reaction Cu(P(CH3)3)Cp(g) + 25/4 O2(g) → Cu(s) + P(CH3)3(g) + 5 CO2(g) + 5/2 H2O(g)
functional: CCSD(T) with measured sublimation enthalpies
reaction enthalpy at 298 K: -27.66 eV

the reaction 3 Al(CH3CH(CH2)CH3)3(g) + Ni(CH2CHCH2)2(g) → NiAl(s) + 2 Al(CH3CH(CH2)CH3)2(CH2CHCH2)(g) + 5 CH3C(CH2)CH3(g) + 5/2 H2(g)
functional: CCSD(T) with measured sublimation enthalpies and rev-vdW-DF2's formation energy of the solid
reaction enthalpy at 298 K: 1.43 eV

reaction TiCl4(g) + 5/2 SiH3N(CH3)2(g) → TiSi2(s) + 5/2 CH3NCH2(g) + 1/2 SiCl2(g) + 7/2 H2(g) + 3 HCl(g)
functional: ωB97M(2) with measured sublimation enthalpies and rev-vdW-DF2's formation energy of the solid
remark: the same calculation in ωB97M-V missed its lab check
reaction enthalpy at 298 K: 5.56 eV

reaction Mo(acac)3(g) + 3/4 (CH3)3CNH2(g) → Mo(s) + 3/4 CH3C(CH2)CH3(g) + 3/4 CH3CN(g) + 21/4 C2H4(g) + 3 CO2(g), acac: acetylacetonate
functional: ωB97M(2) with measured sublimation enthalpies
remark: the same calculation in ωB97M-V missed its lab check
reaction enthalpy at 298 K: 4.64 eV

reaction Ni(iPr-dad)2(g) + 19 O2(g) → Ni(s) + 12 CO2(g) + 4 HCN(g) + 14 H2O(g), iPr-dad: 1,4-diisopropyl-1,4-diazabutadiene
functional: ωB97M(2) with measured sublimation enthalpies
remark: the same calculation in ωB97M-V missed its lab check
reaction enthalpy at 298 K: -76.72 eV

the reaction 1/2 [ScCl3]2(g) + 5/2 SiH2I2(g) → ScSi(s) + 3/2 SiCl2(g) + 5/2 H2(g) + 5 I(g)
functional: CCSD(T) with measured sublimation enthalpies and rev-vdW-DF2's formation energy of the solid
reaction enthalpy at 298 K: 12.15 eV

reaction Ni(iPr-amd)2(g) + SiH2Cl2(g) → NiSi(s) + 2 CH3CH(CH3)NCHCH3(g) + 2 CH3CN(g) + C2H2(g) + 2 H2(g) + 2 HCl(g), iPr-amd: N,N'-diisopropylacetamidinate
functional: ωB97M-V with measured sublimation enthalpies and rev-vdW-DF2's formation energy of the solid
remark: this method missed its lab check
reaction enthalpy at 298 K: 4.82 eV

reaction Ni(iPr-dad)2(g) + 2 SiH2I2(g) → NiSi2(s) + 2 iPr-dad(g) + 2 H2(g) + 2 I2(g), iPr-dad: 1,4-diisopropyl-1,4-diazabutadiene
functional: ωB97M-V with measured sublimation enthalpies and rev-vdW-DF2's formation energy of the solid
remark: this method missed its lab check
reaction enthalpy at 298 K: 1.71 eV

reaction Co(iPr-amd)2(g) → Co(s) + HiPr-amd(g) + CH3CH(CH3)NCCH2(g) + CH3CN(g) + 1/2 C2H4(g) + H2(g), HiPr-amd: N,N'-diisopropylacetamidine, iPr-amd: N,N'-diisopropylacetamidinate
functional: ωB97M-V with measured sublimation enthalpies
remark: this method missed its lab check
reaction enthalpy at 298 K: 2.35 eV

reaction Ir(hfac)(CO)2(g) + 5/2 O2(g) → Ir(s) + 5/2 CF2O(g) + 2 CO2(g) + 5/2 CO(g) + HF(g), hfac: hexafluoroacetylacetonate
functional: ωB97M(2) with measured sublimation enthalpies
remark: the same calculation in ωB97M-V missed its lab check
reaction enthalpy at 298 K: -9.26 eV

reaction MoF5(g) + 13/4 SiH3N(CH3)2(g) → MoSi2(s) + 5/4 SiF4(g) + 13/4 HN(CH3)2(g) + 13/4 H2(g), per MoF5 consumed
functional: ωB97M-V with measured sublimation enthalpies and rev-vdW-DF2's formation energy of the solid
remark: this method missed its lab check
reaction enthalpy at 298 K: -7.95 eV

reaction WOCl4(g) + 2 Zn(C2H5)2(g) → W(s) + 2 ZnCl2(g) + 3/2 C2H4(g) + 2 C2H6(g) + CO(g) + H2(g)
functional: ωB97M-V with measured sublimation enthalpies
remark: this method missed its lab check
reaction enthalpy at 298 K: -2.02 eV

reaction 2 Al(C2H5)3(g) + 1/2 [Cu(Me-amd)]2(g) → CuAl2(s) + CH3CHNCH3(g) + 6 C2H4(g) + HCN(g) + 7/2 H2(g), Me-amd: N,N'-dimethylacetamidinate
functional: CCSD(T) with measured sublimation enthalpies and rev-vdW-DF2's formation energy of the solid
reaction enthalpy at 298 K: 5.39 eV

the reaction Ru(dmpd)2(g) + 8 O3(g) → Ru(s) + 10 CO2(g) + 4 CO(g) + 11 H2(g), dmpd: 2,4-dimethylpentadienyl
functional: CCSD(T) with measured sublimation enthalpies
reaction enthalpy at 298 K: -58.99 eV

the reaction RhCp(CO)2(g) + 29/4 O2(g) → Rh(s) + 7 CO2(g) + 5/2 H2O(g)
functional: ωB97M(2) with measured sublimation enthalpies
remark: the same calculation in ωB97M-V missed its lab check
reaction enthalpy at 298 K: -32.38 eV

reaction 3 MoBr4(g) + 5 SiH3CH3(g) → Mo3Si(s) + 4 SiHBr3(g) + 11/2 H2(g) + 5 CH3(g)
functional: ωB97M(2) with measured sublimation enthalpies and rev-vdW-DF2's formation energy of the solid
remark: the same calculation in ωB97M-V missed its lab check
reaction enthalpy at 298 K: 0.59 eV

reaction 2 Co(acac)3(g) + 11 Si2Cl6(g) → Co2Si(s) + 21 SiCl2(g) + 9 C2H2(g) + 12 CO(g) + 24 HCl(g), acac: acetylacetonate
functional: ωB97M(2) with measured sublimation enthalpies and rev-vdW-DF2's formation energy of the solid
remark: the same calculation in ωB97M-V missed its lab check
reaction enthalpy at 298 K: 81.81 eV

reaction 5 MoH2Cp2(g) + 3 SiH3CH3(g) → Mo5Si3(s) + 53/5 CpH(g) + 36/5 H2(g)
functional: ωB97M(2) with measured sublimation enthalpies and rev-vdW-DF2's formation energy of the solid
remark: the same calculation in ωB97M-V missed its lab check
reaction enthalpy at 298 K: 0.50 eV

reaction 2 Ni(CH2CHCH2)Cp(g) + 7 Al(CH3)3(g) + 17/2 H2(g) → Ni2Al3(s) + 2 Al(CH2CHCH2)(CH3)2(g) + 2 AlCp(g) + 17 CH4(g)
functional: ωB97M-V with measured sublimation enthalpies and rev-vdW-DF2's formation energy of the solid
remark: this method missed its lab check
reaction enthalpy at 298 K: -13.71 eV